rev-vdW-DF2 predicts that an ordered monolayer of the sulfonic acid C8H18O3S (R-SO3H → RSO3* + H*, R = octyl, H* on a surface anion) on unmodified MgO (100) surface (remark: not checked against measurements; a small difference, which magnifies errors) has a reaction energy per added molecule (on going from 3.25 to 3.79 per nm², negative if favourable) of -0.3 eV and a reaction energy per added molecule (on going from 3.79 to 4.55 per nm², negative if favourable) of -3.7 eV.
r2SCAN-D4//ωB97X-D3(BJ) predicts that the gas-phase dissociative ionization e⁻ + Al(NMe2) → Al + NMe2⁺ (rearranged) + 2 e⁻ (remark: not checked against measurements) has a thermochemical threshold energy at 0 K of 9.52 eV.
LAK with a full core hole on r2SCAN geometries predicts that the mean spectrum of 8 random O atoms in amorphous InGaZnO₄ with a low mass density of 5.24 g cm⁻³ (defect-free quenched configuration #8, spectral broadening 1 eV, measured ZnO peak used as the energy calibration standard) (remark: such values missed their lab check; a learned potential made the glass) has an onset of the O K-edge absorption (where the cross-section reaches 0.25 Mb) of 531.77 eV, a centroid of the O K-edge absorption (over 528 to 548 eV) of 538.30 eV, a peak energy of the O K-edge absorption (1st of 2 peaks) of 534.1 eV and a peak energy of the O K-edge absorption (2nd of 2 peaks) of 537.5 eV.
r2SCAN+rVV10 gives the band of the rock of CH3 bonded to two Ru (the lower in wavenumber of 2 such; one mode per cell) at the reacting site after the step AlMe3 → AlMe2* + Me* on adsorbate-free Ru(0001) (supercell cross-section 1.0 nm²) (remark: not checked against measurements; the product may have lower forms) an infrared intensity (per cell, field normal to the surface) of 0.6 km/mol.
rev-vdW-DF2//r2SCAN+rVV10 predicts that the reaction NiBr* + F* + HBr(g) → NiBr2* + HF(g) at a top Ni atom (originally bonded to 5 F) on (110) NiF₂ (1.20 nm^2 surface supercell) (remark: not checked against measurements; a state may be metastable; its electronic state is in doubt) has a reaction energy of the ligand's uptake of -0.64 eV.
PBEsol ΔSCF on r2SCAN+rVV10 geometries gives a C atom (bonded to 3 H and N; C-N 1.42 Å) of intact adsorbed Ta(NMe2)5 on hydroxylated monoclinic ZrO2(-111), with 4.5 bridging OH per nm² (coverage 0.75 per nm²) (remark: not checked against measurements; at best metastable, as a reacted form is lower; a bond of the surface opens) a core-level C 1s binding-energy shift (relative to C bonded to 3 H and N in gaseous Ta(NMe2)5) of -0.93 eV.
PBEsol ΔSCF on r2SCAN+rVV10 geometries gives a C atom (in a molecule with no bond to the surface; bonded to 3 F and C; one of 2 alike) of intact adsorbed hexafluoroacetylacetone (enol) on amorphous Si3N4 with 4.3 NH2 and 4.3 NH per nm² (coverage 0.86 per nm²) (remark: its lab check passed, but had no case like this; one small patch, and a learned potential made the glass; the surface is metastable, as it has a lower form; at best metastable, as a reacted form is lower; less sure, as electrons probably drifted into a level that the hole pulls down) a core-level C 1s binding energy (from the vacuum level of the adsorbate-free surface, calibrated to one measured line) of 296.63 eV.
B2GP-PLYP-D3(BJ)//ωB97X-D3(BJ) gives the gas-phase dissociative ionization e⁻ + Ti(GeH3)(NMe2)3 → Ti(GeH3)(NMe2)2 + NMe2⁺ (rearranged) + 2 e⁻ (remark: not checked against measurements) a thermochemical threshold energy at 0 K of 9.63 eV.
harmonic transition-state theory on optB88-vdW//rev-vdW-DF2 gives MoOCl₃* dissociation to MoOCl₂* + Cl* on NH/Mo(110) with 10.7 NH species/nm² (cell cross-section 1.12 nm^2) (remark: the same calculation in rev-vdW-DF2 missed its lab check on clean surfaces' barriers; the layer rearranges into a higher form than its reference, and a lower one may exist; may be too fast, as any rise to the separated fragments isn't counted) a log10 of the reaction probability per collision from the gas (300 °C, if the layer doesn't block it) of 0.0.
PBEsol gives the band of the antisymmetric In-C stretch of CH3 bonded to In (one mode per cell) at the reacting site after the step Hf-O-H* + InMe3 → Hf-O-InMe2* + CH4 (earlier: HfCl4 binds at O-H and loses Cl as HCl, then H2O replaces the grafted group's Cl with OH, releasing HCl (three times)) on Q³ α-cristobalite SiO₂(101) surface (4.9 SiOH nm⁻²) (supercell cross-section 1.6 nm²) (remark: the product may have lower forms) a mean length of the stretching bonds of 2.129 Å.
r2SCAN+rVV10 predicts that the reaction Mg* + 2 F* + 2 Htfac(g) → Mg vacancy + Mg(tfac)2(g) + 2 HF(g) (tfac = trifluoroacetylacetonate) at a top Mg atom (originally bonded to 5 F) on MgF2(110) (1.58 nm² cell) (remark: this method missed its lab check on which materials etch) has an overall reaction energy per atom removed of 4.51 eV.
HSE06 on r2SCAN geometries gives a Zn atom (bonded to 4 O; 2.75 Å from the defect) at interstitial H (charge -1; as H on metal; nearest metals Zn at 1.7 Å, Ga at 1.7 Å, Ga at 2.7 Å, Zn at 2.8 Å and Zn at 3.1 Å) in amorphous GaZnO_x (Ga/Zn = 1/2) (remark: such values missed their lab check; a learned potential made the glass; usually not the lowest form at this charge) a quadrupole coupling C_Q of ⁶⁷Zn of -20.5 MHz.
HSE06 on r2SCAN geometries predicts that a Ga atom (bonded to 4 O; to 5 O without the defect; 2.06 Å from the defect) at an O vacancy (charge +2; the missing O was bonded to 2 In and 1 Ga; nearest metals Ga at 2.1 Å, In at 2.4 Å, In at 2.4 Å, In at 3.5 Å and Ga at 3.7 Å) in amorphous In-Ga-Zn oxide (In:Ga:Zn = 3:2:1) (remark: such values missed their lab check; a learned potential made the glass) has a quadrupole coupling C_Q of ⁷¹Ga of 18.8 MHz.
BEEF-vdW on rescaled rev-vdW-DF2 geometries predicts that inward diffusion of N at the Si/Ti-terminated C54-TiSi2(131) surface (axes a < b < c, 1.4 N atoms/nm², from its most stable site up to 2.15 Å deep to that 2.15 to 4.3 Å deep) (remark: not checked against measurements; not the effective barrier, as the route passes a lower minimum that would trap the atom) has an energy of the saddle point relative to the starting site (without zero-point energy) of 1.40 eV.
r²SCAN predicts that a Ga atom (bonded to 4 O; 3.46 Å from the defect) at an O vacancy holding two H (charge +2; as one H on metal and a hydroxyl; the missing O was bonded to 1 In and 2 Ga; nearest metals Ga at 1.8 Å, Ga at 1.9 Å, In at 2.5 Å, Ga at 3.2 Å and Ga at 3.6 Å) in amorphous InGaO_x (In/Ga = 1/5) (remark: such values missed their lab check; a learned potential made the glass) has a quadrupole coupling C_Q of ⁷¹Ga of -14.1 MHz and a field-gradient asymmetry η of 0.87.
LAK on r2SCAN geometries predicts that an O atom (bonded to 2 Ga and 1 Zn; 3.91 Å from the defect) at interstitial H (charge -1; as a hydroxyl; nearest metals Ga at 2.4 Å, Zn at 2.5 Å, Zn at 2.6 Å, Zn at 2.6 Å and Ga at 2.7 Å) in amorphous GaZnO_x (Ga/Zn = 2/1) (remark: such values missed their lab check; a learned potential made the glass; metals trap two of the electrons; includes a lasting rearrangement of the glass) has a quadrupole coupling C_Q of ¹⁷O of 5.15 MHz.
rev-vdW-DF2 gives atomic H on Ir (111) pre-dosed with Me-amd at 2.5 nm⁻² (1.61 nm² cell, Me-amd: N,N'-dimethylacetamidinate) a net Bader charge on the adsorbate of -0.12 e, a work function change on adsorption of 0.00 eV and a highest harmonic wavenumber of the adsorbate of 2107 cm-1.
PBEsol at r2SCAN's lattice gives a pair made of a Mg dopant on a B site and the H interstitial in zinc-blende boron nitride (charge 0, nearly C3v symmetry, local vibrational mode: the only one, mainly a stretch of N-H) a harmonic wavenumber of 3364 cm-1.
RPBE on r2SCAN+rVV10 geometries predicts that a shorted capacitor of polar (Pca21) Hf0.5Zr0.5O2 (001) between Si-ended CoSi2(001) electrodes (8 cation planes thick, ordered alloy, fluorite-type CoSi2 strained to fit the film, abrupt single-domain model, polarization counted from cubic fluorite, with 1/2 O removed and 1/2 F added for each outermost cation at its top interface, polarized away from the top interface) (remark: not checked against measurements; the electrode is strained by up to 5.1%; includes any change in the interface's reconstruction) has an energy change from the stoichiometric interface (relative to O2 and F2 at 0 K, uncorrected) of 0.55 eV per O replaced.
r²SCAN gives an O atom (bonded to 1 In, 1 Ga and 2 Zn; 2.86 Å from the defect) at an O vacancy (charge +2; the missing O was bonded to 1 Ga and 2 Zn; nearest metals Zn at 1.8 Å, Ga at 2.4 Å, Zn at 2.5 Å, Zn at 2.7 Å and Ga at 2.8 Å) in amorphous multicomponent oxide with In, Ga and Zn cations in a mole ratio of 1:3:6 (remark: such values missed their lab check; a learned potential made the glass; includes a lasting rearrangement of the glass) a quadrupole coupling C_Q of ¹⁷O of 4.58 MHz and a field-gradient asymmetry η of 0.12.
PBEsol on rescaled r2SCAN geometries gives one P atom captured by the Hf monovacancy in HfN (hafnium nitride) (Fm3̄m) (P neighboring 1 N, incl. Hf vacancy formation, μ_P from PH₃ with H₂ as product, μ_Hf from pure Hf) (remark: not checked against measurements) a solution energy (without zero-point energy) of 5.60 eV and a solution energy (with zero-point energy from r2SCAN) of 5.43 eV.
HISS gives interstitial O near the interface of HfO2 on Si(001) (0.6 Å into the Si from interface 1, the upper (001) face of Si against HfO2, bonded to 2 Si at charge 0, bonded to 1 Hf + 1 Si at charge -2) (remark: one site in one model; shallow levels aren't counted) a stable charge across the gap of Si of 0.00 e.
PBEsol on HSE06 geometries gives Fe on Ga's site next to Li on Ga's site in wurtzite GaN (P63mc) (charge 0, spin 5/2, about C1 symmetry, nucleus: Ga with 4 N at 1.94 to 1.95 Å, 3.21 Å from the atom with the most spin) (remark: the ground state is unsure; may be spin-contaminated; not a gapped ground state in this method) a quadrupole coupling eQVzz/h of ⁶⁹Ga of 8.22 MHz and a net spin on the atom (in its Voronoi cell) of 0.023 electrons.
rev-vdW-DF2 gives Si₃H₈ on Co/Si-terminated CoSi(100) with 3.4 preadsorbed CO per nm² (cell cross-section 1.17 nm^2) (remark: it may split as it lands) a net Bader charge on the adsorbate of -0.09 e, a work function change on adsorption of -0.19 eV and a highest harmonic wavenumber of the adsorbate of 2159 cm-1.
rev-vdW-DF2 gives ZrCl₄ on a (2×2)-O overlayer at fcc hollows on Pt(111), θ_O = 1/4 ML (undissociated, 0.94 molecules/nm²) (remark: not checked against measurements; a bond of the surface opens) an adsorption energy (negative if bound) of -1.81 eV.
harmonic transition-state theory on RPBE//rev-vdW-DF2 gives the reaction Al(Me-amd)I* → AlI* + Me-amd* on Al/Cu-terminated θ-CuAl2(101) (Me-amd: N,N'-dimethylacetamidinate) a log10 of the forward rate constant in s⁻¹ (200 °C) of 1.8, a log10 of the forward rate constant in s⁻¹ (300 °C) of 3.6, a log10 of the forward rate constant in s⁻¹ (400 °C) of 4.8 and a log10 of the backward rate constant in s⁻¹ (300 °C, per site at unit coverages) of 4.9.
optB88-vdW//rev-vdW-DF2 gives the reaction Ni(tmeda)Cl2(g) + 5 SiH2Cl2(g) → NiSi(s) + tmeda(g) + 4 SiHCl3(g) + 3 H2(g) (tmeda: tetramethylethylenediamine) (remark: this method missed its lab check, putting depositions too far uphill) an electronic reaction energy of -1.96 eV, a reaction free energy with each gas at 1 bar (200 °C) of -3.19 eV, a reaction free energy with each gas at 1 bar (300 °C) of -3.40 eV and a reaction free energy with each gas at 1 bar (400 °C) of -3.62 eV.
PBEsol predicts that the band of the Si-H stretch of SiH bonded to three Si (4 modes per cell) beside the reacting site before the step GeCl4(g) → GeCl3* + Cl* (at two bonded surface atoms (bare Si and bare Si)) on otherwise hydrogen-terminated Si(110) surface (supercell cross-section 1.3 nm²) (remark: not checked against measurements) has an infrared intensity (per cell, field normal to the surface) of 31 km/mol.
r²SCAN gives polar orthorhombic ZrO₂ (space group Pca2_1) with 3.12% of the cations replaced by Ga and 3.12% by V (zero stress, single Zr₃₀GaVO₆₄ SQS cell, homogeneous polarization switching with polar and spacer layers interchanged) (remark: the same calculation in r2SCAN+rVV10 missed its lab check; real films switch at far lower fields) an intrinsic coercive field from the path's steepest slope (forward) of 5.7 MV/cm and an intrinsic coercive field from the path's steepest slope (backward) of 5.9 MV/cm.
PBEsol ΔSCF on r2SCAN+rVV10 geometries gives a surface Ga atom (bonded to 3 O, and to C of the adsorbate; 0.1 Å above the adsorbate-free surface's top heavy atom; one of 2 alike) beside reacted AlEt3 (split into C4H10Al (on Ga and O) and C2H5 (on Ga)) on clean β-Ga₂O₃(010) surface (adsorbed at a surface density of 0.73 × 10¹⁴ per cm²) (remark: its lab check passed, but had no case like this; the surface is metastable, as it has a lower form; other products may be lower) a core-level Ga 2p3/2 binding-energy shift (relative to the substrate's own line) of -0.25 eV.
r²SCAN gives (100) cleavage through a layer of interstitial O in Cu (copper) (Fm3̄m) (Γ_O = 3.92 nm⁻² (1 per 4 primitive 2D cells), cell charge q = 0, cleaved between atomic planes spaced by 1.79 Å) (remark: not checked against measurements) a change in the relaxed work of separation per O atom (its segregation energy from the crystal to the new surface, negative if it embrittles) of -2.41 eV, a relative change in the relaxed work of separation (from the pure crystal's) of -43.4 % and a relaxed work of separation (both faces together) of 1.968 J/m².
r2SCAN with half a core hole predicts that an O atom (of a hydroxyl; neighbours Ga at 1.88 Å (which has 4 O), In at 2.15 Å (6 O); H at 0.975 Å; 0.98 Å from the defect) at interstitial H (charge +1; as a hydroxyl; nearest metals Ga at 2.4 Å, Ga at 2.6 Å, In at 2.7 Å, Ga at 2.8 Å and Ga at 3.0 Å) in amorphous multicomponent oxide with In, Ga and Zn cations in a mole ratio of 2:3:1 (1 eV broadening, energies calibrated against the measured ZnO peak) (remark: not checked against measurements; a learned potential made the glass) has a peak cross-section of the O K-edge absorption (1st of 2 peaks) of 1.06 Mb and a peak cross-section of the O K-edge absorption (2nd of 2 peaks) of 1.61 Mb.